Calculated properties

[r²SCAN] Cu₈ScGa₇O₁₆ (copper scandium gallium oxide) (C2/m): B_0 = 170 GPa
[r2SCAN+rVV10] PbGe₃Se₄ (Pm): B_0 = 31 GPa